{"compound": "InBiO4", "space_group": "No. 65", "system": "(001) biaxial strain, ε = -0.75%", "method": "GGA-PBEsol", "energy relative to the unstrained cell [meV/atom]": 1.006, "mean in-plane stress, positive in tension [GPa]": -1.614}
{"compound": "Ga3AlN4", "space_group": "P-43m", "system": "+1.6% uniaxial strain along [001]", "method": "GFN1-xTB (tight binding)", "energy relative to the unstrained cell [meV/atom]": 1.009, "uniaxial stress, positive in tension [GPa]": 1.613}
{"compound": "Sc6AlGaSi4", "space_group": "No. 12", "system": "(001) biaxial strain, ε∥ = +1.6%, ε⊥ = 0", "method": "PET-OMAD-S (machine-learned potential)", "energy relative to the unstrained cell [meV/atom]": 6.651, "mean in-plane stress, positive in tension [GPa]": 3.519}
{"compound": "InSnF5", "space_group": "Immm", "system": "+0.75% biaxial strain in the (001) plane", "method": "GGA-PBEsol", "energy relative to the unstrained cell [meV/atom]": 0.684, "mean in-plane stress, positive in tension [GPa]": 0.701}